Calculated properties

half-Heusler LuPtSb (space group F-43m)
functional: r2SCAN+rVV10
ρ_calc: 12.08 g cm⁻³
E_hull (compound itself excluded from the hull): -206 meV atom⁻¹
E_coh: 5.80 eV/atom